| Formula | Symmetry | Case | Functional | Remark | Substitution energy [eV] |
|---|---|---|---|---|---|
| tetragonal yttrium dicarbide | - | F at the C position (F_C), on 1 of 16 sublattice sites | r2SCAN | - | -2.29 |
| MgCd2Se3 | Cm, no. 8 | S at the Se position (S_Se) (site 2 of 6), on 1 of 12 sublattice sites | HSE06 | doubtful: it includes the strain energy of another functional's geometry | -0.07 |
| WAl12 | Im-3 | Cd substituting for Al, 1 in 24 | AM05 | doubtful: it includes the strain energy of another functional's geometry | 0.75 |
| CdZn4Se2Te3 | Cm, no. 8 | P at the Te position (P_Te) (next to 3 Cd and 1 Zn), on 1 of 9 sublattice sites | r2SCAN | - | 1.07 |
| TiCoNiCu | Pmmm, no. 47 | Pt at the Ni position (Pt_Ni), on 1 of 8 sublattice sites | BEEF-vdW | doubtful: it includes the strain energy of another functional's geometry | -0.60 |
| Mo3Te4 | R-3, no. 148 | Ti at the Mo position (Ti_Mo), on 1 of 12 sublattice sites | PET-OMat-S (machine-learned potential) | - | -0.47 |
| ordered Sr0.5Ca0.5I2 | P2/m, no. 10 | Br at the I position (Br_I) (next to 1 Ca and 2 Sr), on 1 of 16 sublattice sites | HSE06+D3(BJ) | - | -0.42 |
| zirconium disilicide | C2/c, no. 15 | Bi at the Si position (Bi_Si) (next to 4 Si and 4 Zr), on 1 of 20 sublattice sites | HSE06 | - | 1.77 |
| Y2AuZn5 | P2_1/m, no. 11 | Sn at the Zn position (Sn_Zn) (6-fold site), on 1 of 20 sublattice sites | PBEsol | - | -0.17 |
| SnAsTe3 | - | Al at the As position (Al_As) in a sheet, on 1 of 7 sublattice sites | HSE06 | - | -1.44 |
| Ti2MoNi9 | P4/mmm | Fe substituting for Ni (site 3 of 4), 1 in 36 | r2SCAN | - | 0.28 |
| MgTi5N6 | C2/m | Sn substituting for Ti (site 1 of 3), 1 in 15 | PBEsol | - | 6.30 |
| In5AlP3As3 | P1, no. 1 | Si at the P position (Si_P) (site 3 of 3), on 1 of 6 sublattice sites | LDA | doubtful: it includes the strain energy of another functional's geometry | 1.70 |
| Cd4Hg2S3Se3 | Pmm2, no. 25 | P at the Se position (P_Se) (site 1 of 3), on 1 of 6 sublattice sites | PBEsol | - | 1.99 |
| BaLa2ZnO5 | I4/mcm, no. 140 | Ca at the Ba position (Ca_Ba), on 1 of 4 sublattice sites | r2SCAN | - | 0.75 |
| Ti3Nb3Ge4 | C2 | Ga substituting for Ge (site 2 of 3), 1 in 12 | HSE06 | - | 0.40 |
| HgGa4Sb4Se | Cm, no. 8 | Sn at the Sb position (Sn_Sb) (site 4 of 4), on 1 of 12 sublattice sites | HSE06 | - | 1.03 |
| Sc4IrBi2 | C2/c, no. 15 | Cu at the Ir position (Cu_Ir), on 1 of 4 sublattice sites | BEEF-vdW | doubtful: it includes the strain energy of another functional's geometry | 1.77 |
| Heusler TiCo2Al | Fm-3m, no. 225 | Pt at the Ti position (Pt_Ti), on 1 of 8 sublattice sites | PET-OMat-S (machine-learned potential) | - | 1.38 |
| Mg2CdZnO4 | P-4m2, no. 115 | Ag at the Zn position (Ag_Zn), on 1 of 8 sublattice sites | PBEsol | - | 3.87 |
| In2CuMnS4 | I-42m, no. 121 | Zn at the In position (Zn_In), on 1 of 8 sublattice sites | r2SCAN | doubtful: the cells may differ in a second way, such as a distortion that only some of them made, so their differences needn't come from the stated change | -1.51 |
| Si8CGe7 | Pmm2, no. 25 | Sb at the Si position (Sb_Si) (site 4 of 6), on 1 of 16 sublattice sites | r²SCAN+rVV10 | - | 0.90 |
| Co2AuSi4 | R-3m | Li substituting for Au, 1 in 4 | r²SCAN+SOC | - | 0.13 |
| SbS2 | - | Se substituting for S (next to 1 Sb) in a sheet, 1 in 20 | BLYP+D3 | doubtful: it includes the strain energy of another functional's geometry | 0.39 |